DFT results

Formula & Space group & Method & Result \\
\hline
YIn$_2$ intermetallic & I4$_1$/amd & r2SCAN & interband imaginary permittivity ε″ at 3 eV 11; interband imaginary permittivity ε″ at 5 eV 7.8 \\
La$_3$CoCu intermetallic & P-1 & r2SCAN & EFG tensor eigenvalue V$_{zz}$ for Co 10.8 ×10²¹ V/m²; EFG asymmetry parameter η at the Co site 0.86; absolute value of the nuclear quadrupole coupling constant of cobalt 110 MHz; highest pure quadrupole resonance frequency of cobalt 21.6 MHz; EFG tensor eigenvalue V$_{zz}$ for Cu 6.87 ×10²¹ V/m²; EFG asymmetry parameter η at the Cu site 0.60 \\
C12H12O3S & P-1 & r2SCAN+rVV10 & S 3p orbital occupancy per atom 4.0; band center ε_3p − E$_{VBM}$ of occupied S states -2.73 eV \\
TaNb$_6$Pt intermetallic & Amm2 & r2SCAN & mean Bader effective charge Q$_B$ of Ta 0.31 e; mean Bader effective charge Q$_B$ of Nb 0.27 e; mean Bader effective charge Q$_B$ of Pt -1.93 e \\
Pd2GeSi & P21/m & r2SCAN & interband imaginary permittivity ε″ at 3 eV 14; interband imaginary permittivity ε″ at 5 eV 9.0 \\
BaPt$_4$In intermetallic & F-43m & r2SCAN & Fermi-level density of states g(E$_F$) in the presence of SOC 0.33 per eV per atom \\
Li4CoIrO6 & C2 & r2SCAN+U & conduction-band effective mass 17.00 m₀ \\
Sc5Ge3C & P63/mcm & r2SCAN & bulk modulus B 94.4 GPa \\